When LaYGaSi (Amm2, orthorhombic) is calculated with DFT-PBEsol, the bulk modulus B is 71 GPa.
We ran DFT-HSE06 on MgYPt2 (P4/mmm, tetragonal) and found that its bulk modulus B is 121 GPa.
When WIn2AsO8 (Cmmm) is calculated with DFT-PBEsol, the bulk modulus B is 162 GPa.
When Ag2Al2STe3 (C2, monoclinic) is calculated with PET-OMAD-S (machine-learned potential), the bulk modulus B is 49 GPa.
When CdHgBe5S7 (R3m) is calculated with PET-OMAD-S+D3(BJ) (machine-learned potential), the bulk modulus B is 82 GPa.
When BaSrICl3 (R3m) is calculated with SevenNet-l3i5 (machine-learned potential), the bulk modulus B is 16 GPa.
We ran DFT-PBEsol on CaGa2Se2Te2 (Cccm, orthorhombic) and found that its bulk modulus B is 34 GPa.
When InSbS4 (P2/m) is calculated with rVV10, the bulk modulus B is 37 GPa.
We ran DFT-PBEsol on Ti2S (P63/mmc, hexagonal) and found that its bulk modulus B is 136 GPa.
We ran HSE12 on YScB4 (P6/mmm, hexagonal) and found that its bulk modulus B is 187 GPa.
When AlGa3P2AsSb (Pmm2, orthorhombic) is calculated with DFT-PBEsol, the bulk modulus B is 72 GPa.
When TaWSe3S (Pm) is calculated with HSE06+D3(BJ), the bulk modulus B is 69 GPa.
When K2InBiI6 (R3, rhombohedral) is calculated with DFT-PBEsol, the bulk modulus B is 14 GPa.
We ran DFT-PBEsol on MnGaAl2 (I4/mmm) and found that its bulk modulus B is 118 GPa.
When SrHfAu2 (P4/mmm, tetragonal) is calculated with HISS, the bulk modulus B is 82 GPa.
We ran DFT-PBEsol on MoPt2Cu (Pmmm) and found that its bulk modulus B is 266 GPa.